PBEsol run on Ca2N [#166] finished: bulk resistivity at room temperature = 11.1 μΩ·cm
PBEsol run on NaTaB4 [#191] finished: bulk resistivity at room temperature = 9.5 μΩ·cm